Simulation summary

Within r²SCAN on HSE06 geometries, a carbon self-interstitial paired with silicon-site vanadium in 4H-SiC (4H polytype, charge 0, spin 1/2, on the quasi-cubic site of Si, about Cs symmetry, nucleus: Si with 4 C at 1.86 to 1.90 Å, 3.11 Å from the atom with the most spin, mean of 2 alike) (remark: the isotropic part lacks core polarization) is found to have an A_iso(²⁹Si) of -27.8 MHz and an axial component b of the ²⁹Si hyperfine tensor (A∥ = a + 2b) of -1.48 MHz.
Within r²SCAN on HSE06 geometries, the silicon–boron complex (Si_N–B_Si) in β-Si3N4 (P63/m) (charge +1, spin 1/2, on the N site with 3 Si at a mean 1.73 Å, about C1 symmetry, nucleus: Si with 4 N at 1.72 to 1.75 Å, 4.04 Å from the atom with the most spin) (remark: the isotropic part lacks core polarization) is found to have an A_iso(²⁹Si) of -21.1 MHz and an axial component b of the ²⁹Si hyperfine tensor (A∥ = a + 2b) of -2.12 MHz.
Within r²SCAN on HSE06 geometries, the chromium–gold complex (Cr_i–Au_Si) in diamond cubic Si (Fd-3m) (charge +1, spin 1, about C3v symmetry, nucleus: Si with 3 Si at 2.35 to 2.40 Å, 1 Au at 2.49 Å and 1 Cr at 2.72 Å, 2.72 Å from the atom with the most spin, mean of 3 alike) (remark: may be spin-contaminated; the isotropic part lacks core polarization) is found to have an A_iso(²⁹Si) of 53.0 MHz and an axial component b of the ²⁹Si hyperfine tensor (A∥ = a + 2b) of 10.4 MHz.